Computed values

[ωB97M-V//ωB97X-D3(BJ)] gaseous ZrEtCl2, name: dichloro(ethyl)zirconium (remark: not checked against measurements): ionisation energy (vertical) = 6.90 eV, AIE = 6.78 eV, vertical electron affinity (VEA) = 0.51 eV
[HSE06] PtSn4 [Ccce], r2SCAN structure, axes c < a < b: Fermi velocity averaged over the Fermi surface = 7.83 ×10⁵ m/s
[HSE06] Ge vacancy near the pseudomorphic Si0.75Ge0.25/Si(001) interface, depth 0.7 Å in Si0.75Ge0.25 from interface 1, 4 Si nearest neighbours (remark: one site in one model; the defect moves or rebonds away from this site; a nearby site is lower; a lower state of another sort isn't counted; this method missed its lab check): energy of the 0/-1 transition level relative to the valence-band edge of Si0.75Ge0.25 = 0.16 eV, EC − Et (0/-1, Si0.75Ge0.25) = 0.75 eV, thermodynamic transition level ε(0/-1) relative to the Si valence band maximum = 0.42 eV, E_CBM(Si) − ε(0/-1) = 0.71 eV
[r²SCAN+rVV10] bcc W(110) / one sheet of graphene / bcc W(110) junction, listed from the bottom up, matched at 8:11:8 surface cells, strained by up to 2%, each crystal's close-packed rows turned from the last one's by 11° then 11°, taking the sheet's zigzag rows (remark: an idealized interface; a layer is distorted or partly rebuilt): interlayer spacing (between the lower W and the graphene) = 2.61 Å, shortest W-C distance (between the lower W and the graphene) = 2.23 Å
[ωB97M-V//ωB97X-D3(BJ)] gas-phase dissociative ionization e⁻ + MoCp(OH)2 → Mo(OH)2⁺ + Cp + 2 e⁻ (remark: not checked against measurements; a ground state's spin is unsure): thermodynamic energy threshold E_thr at 0 K = 10.66 eV
[ωB97M-V//PBE0-D3(BJ)] gas-phase reaction BH2(NEtMe) → BH2(NHMe) + C2H4 (remark: not checked against measurements): enthalpy change of the reaction at 298 K = 81.0 kJ mol⁻¹, Gibbs free energy of reaction at 298 K and 1 bar = 35 kJ mol⁻¹, Gibbs free energy of reaction at 500 K and 1 bar = 2 kJ mol⁻¹, Gibbs free energy of reaction at 700 K and 1 bar = -29 kJ mol⁻¹
[r²SCAN+rVV10] bare a-HfO2, ligand transfer O* + NbF5 → O-NbF4* + F*, which hands F to a top Hf atom (originally bonded to 5 O), in-plane supercell area: 1.19 nm2 (remark: one patch of a glass that a learned potential made): atomic charge of the reacting O atom at the transition state from Bader analysis = -1.21 e, atomic charge of the reacting Hf atom at the transition state from Bader analysis = 2.76 e, atomic charge of the reacting Nb atom at the transition state from Bader analysis = 3.03 e, atomic charge of the reacting F atom at the transition state from Bader analysis = -0.76 e
[ωB97M-V/SMD//B3LYP-D4] reaction Ge(GeH3)2(OH)-GeH3 + HF2⁻ (Ge-Ge cleavage, aqueous, Ge cluster model), direct mechanism with no adduct intermediate, 3 additional explicit waters, etchant concentration 1 mol/L (remark: this method missed its lab check; ωB97M-V's barriers for Ge and SiGe are far above those from measured etch rates): overall free-energy barrier ΔG‡ (25 °C, largest climb from the reactants or any earlier minimum) = 135.3 kJ mol⁻¹, per-bond log10 TST rate (rate in s⁻¹) for 1 M etchant at T = 25 °C = -10.9, per-bond log_10(k_TST/L mol⁻¹ s⁻¹) at 25 °C in the dilute limit = -10.9
[ωB97M-V//ωB97X-D3(BJ)] the gas-phase dissociative electron attachment e⁻ + BCl3(AsH3) → BCl3⁻ + AsH3 (remark: not checked against measurements): thermodynamic energy threshold E_thr at 0 K = -0.49 eV
[PBEsol on r²SCAN+rVV10 geometries] substrate-free TiO2 film (tetragonal rutile, P42/mnm) with (100) orientation and 6 layers of cations, (2×2) cell, 3 H2O(ads)/54 Å² on each side (remark: not checked against measurements; sensitive to the arrangement of H): absolute difference in E_vac between the top and bottom surfaces = 0.00 eV
[rev-vdW-DF2] clean Ru(0001) surface, band of the C-H stretch of CH bonded to two C and Ru (the higher in wavenumber of 2 such; 3 modes per cell) at the reacting site after the step aniline → NHPh* + H* (aniline dissociates at a bond to H), slab model with a cell area of 1.0 nm² (remark: such values missed their lab check in r2SCAN+rVV10; the product may have lower forms): ω_harm (intensity-weighted mean) = 3051 cm⁻¹
[PBEsol on r²SCAN geometries] an extra Cu atom in amorphous TiB2, relaxed from the largest voids, mean over sites (remark: the same calculation in r2SCAN missed its lab check; a learned potential made the glass; the glass settled further at some sites; other atoms move most in some hops; single hops understate the barrier to diffusion): lowest single-hop migration barrier = 1.92 eV, saddle-point solution energy of the lowest-barrier hop vs. bulk Cu = 1.71 eV